First-principles data

| Formula | Space group | System | Functional | Result |
|---|---|---|---|---|
| FePd2O6 | P-31m | sheet, 3 layers | v2-sregTM | magnetic moment 0.22 Bohr magnetons per atom |
| Hf2Rh | Fd-3m | Zr substituting for Hf (6-fold site), 1 in 16 | r2SCAN+SOC | electronic DOS in a window of about ±0.4 eV centered on the Fermi energy 0.797 states/eV per atom |